First-principles data

* gallium-doped ZrO2, antipolar orthorhombic phase (Pbca), 12.5% of cation sites doped, 3.12% of oxygen sites vacant as compensation, in-plane lattice fixed to the polar phase's (111) plane at +2% biaxial strain, most stable orientation of this phase, one Zr28Ga4O62 special quasirandom structure: DFT-r2SCAN (remark: not checked against measurements; the polar phase is strongly distorted) total energy relative to the ferroelectric orthorhombic (Pca2_1) film 55.8 meV per formula unit
* amorphous In-Ga-Zn oxide (In:Ga:Zn = 2:3:1), O atom (bonded to 1 In and 2 Ga at 1.84 to 2.13 Å), defect-free, quenched sample 5: r2SCAN with semicore states (remark: such values missed their lab check; a learned potential made the glass) ¹⁷O C_Q 4.63 MHz
* ordered Ga0.125Al0.875N (Cm), vanadium incorporated on the Al sublattice, ordered alloy, Wyckoff position 4b, coordinated by 4 N at an average distance of 1.89 Å: DD-RSH-CAM (remark: this method missed its lab check on levels) emission bandwidth at room temperature for electron capture by a center of charge +1 0.71 eV
* a single W adatom on Al(111) with Sn in a quarter of its top layer: DFT-PBEsol (remark: the same calculation in r2SCAN+rVV10 missed its lab check on metal adatoms; the adatom is metastable, as it's lower once it enters or rearranges the surface; the adatom is partly embedded, or the surface buckles under it; the added element's arrangement is assumed) adatom adsorption energy E_ads (gas-phase atom as zero, negative if bound) -6.441 eV